Calculated properties

[GGA-PBEsol] Mo₅RuAl₂ (P-4m2, #115), under biaxial strain of +1.6% in the (110) plane, other dimensions fixed: E_strain = 12.26 meV/atom, mean in-plane stress σ_∥ (positive = tensile) = 8.289 GPa
[GGA-PBE] Si₂CGe (Cm, #8), under biaxial strain of -3.6% in the (010) plane, other dimensions fixed (remark: doubtful): E_strain = 43.05 meV/atom
[GGA-PBEsol] ordered Mg₀.₅Zn₀.₅O (R-3m, #166), +2.4% biaxial strain parallel to (0001): E_strain = 11.33 meV/atom, mean in-plane stress σ_∥ (positive = tensile) = 7.934 GPa
[GGA-PBEsol] NiAs-type SnCu (P63/mmc), +1.5% uniaxial strain along [0001] (remark: doubtful): E_strain = 2.385 meV/atom
[MACE-MPA-0 (machine-learned potential)] LaGdO2S (P3m1), +3% uniaxial strain along [11-20], other dimensions held: E_strain = 8.238 meV/atom, uniaxial tensile stress (negative in compression) = 4.588 GPa
[PET-OMat-S (machine-learned potential)] TiVO₄ (Pc, #7), +3% biaxial strain parallel to (010): E_strain = 15.91 meV/atom, mean in-plane stress σ_∥ (positive = tensile) = 7.828 GPa
[PET-MAD-S 1.6 (machine-learned potential)] Zr₃NbMo₂N₆ (Cm, #8), +0.5% biaxial strain parallel to (010): E_strain = 0.861 meV/atom, mean in-plane stress σ_∥ (positive = tensile) = 2.499 GPa
[GGA-PBE] InP3O9 (Cc), -0.8% biaxial strain in the (001) plane: E_strain = 0.798 meV/atom, mean in-plane stress σ_∥ (positive = tensile) = -0.926 GPa
[MACE-MPA-0 (machine-learned potential)] TiSiN (I4₁md, #109), under biaxial strain of +1.6% in the (001) plane, other dimensions fixed: E_strain = 5.795 meV/atom, mean in-plane stress σ_∥ (positive = tensile) = 4.870 GPa
[PET-OMat-S (machine-learned potential)] L10 NiFe (P4/mmm), -4.5% biaxial strain in the (001) plane: E_strain = 25.54 meV/atom, mean in-plane stress σ_∥ (positive = tensile) = -7.035 GPa
[EAM (force field)] WMo2 (P-3m1), +3.6% biaxial strain in the (0001) plane: E_strain = 60.05 meV/atom, mean in-plane stress σ_∥ (positive = tensile) = 16.55 GPa
[HSE] MoS₂, 2D slab, uniaxial strain ε_xx = +1.5%, x ∥ shortest lattice vector (remark: doubtful: it includes the strain energy of another functional's geometry): E_strain = 1.504 meV/atom
[PBE+D3(BJ)] Mo₂SSe₂Te (P3m1, #156), +0.8% biaxial strain parallel to (0001): E_strain = 1.587 meV/atom, mean in-plane stress σ_∥ (positive = tensile) = 1.691 GPa
[GGA-PBEsol] ordered AlP₀.₅As₀.₅ (R3m, #160), +1% biaxial strain parallel to (0001): E_strain = 2.223 meV/atom, mean in-plane stress σ_∥ (positive = tensile) = 1.671 GPa
[PET-MAD-S 1.6 (machine-learned potential)] GeSi₂O₆ (C2, #5), +1% biaxial strain parallel to (001): E_strain = 0.662 meV/atom, mean in-plane stress σ_∥ (positive = tensile) = 0.816 GPa
[GGA-PBEsol] Pb₃SnSeTe₃ (P4/mmm, #123), under uniaxial strain of +1% in the [110] direction, other dimensions fixed: E_strain = 1.118 meV/atom, uniaxial tensile stress (negative in compression) = 1.232 GPa